With r²SCAN, we obtain for diffusion of the Ti self-interstitial along the (131) twin boundary in C54 TiSi2 (taking a as the shortest and c as the longest cell axis) (remark: not checked against measurements) an energy change on moving the defect from bulk TiSi2 to the boundary (negative if energetically favourable) of -0.96 eV.